DFT results

DFT (r2SCAN) predicts that an O atom (neighbours Ga at 1.83 Å (which has 4 O), In at 2.16 Å (5 O), In at 2.33 Å (6 O), In at 2.44 Å (5 O); 3.4 Å from the defect) at an O vacancy with one H 2.1 Å away (charge 0; as H on metal; the missing O was bonded to 2 In and 1 Zn; the metals nearest to the vacant site are In at 2.1 Å, In at 2.1 Å, Zn at 2.4 Å, Zn at 3.6 Å and Zn at 3.6 Å) in reduced-density amorphous InGaZnO$_{4}$ (ρ = 5.53 g cm⁻³) (remark: a learned potential made the glass; the structure isn't a minimum in HSE06; it may ionize in a larger cell; this form is never the stable one in HSE06) has a site-projected s spin magnetisation (PAW sphere) of 0.005 electrons and a p-projected spin density integrated over the atomic PAW sphere of 0.027 electrons.

HSE06 on r2SCAN geometries gives a Ga atom (neighbours O at 1.84, 1.87, 1.89 and 1.89 Å; nearest metal Ga at 3.14 Å; 2.99 Å from the defect) at an O vacancy holding one H (charge 0; as H on metal; the missing O was bonded to 2 Ga and 1 Zn; nearest metals Ga at 1.6 Å, Zn at 1.8 Å, Ga at 3.0 Å, Zn at 3.3 Å and Ga at 3.4 Å) in Ga-Zn-O in the amorphous phase (Ga:Zn at. ratio 2:1) (remark: a learned potential made the glass; this form is never the stable one in HSE06) a site-projected s spin magnetisation (PAW sphere) of 0.004 electrons, a p-projected spin density integrated over the atomic PAW sphere of 0.005 electrons and an atomic d spin population ρ$_{d}$ within the PAW radius of 0.002 electrons.